Computed values

Crystal	Space group	Theory	Remark	Mixing energy relative to ZrCoSi and ZrRuSi in the Cmcm structure [meV atom⁻¹]
Zr4CoRu3Si4	P-1, triclinic	DFT-HSE06	doubtful: it includes the strain energy of another functional's geometry	-5.017